Within PET-MAD-S 1.6 (machine-learned potential), the Zr-Au-Li compound ZrAuLi2 in Pmm2, #25 (remark: doubtful: it relaxed to a cell whose proportions differ from the given one's by over 8%) is found to have a lowest q = 0 optical phonon frequency ν_opt (minus sign if imaginary) of 109.4 cm^-1.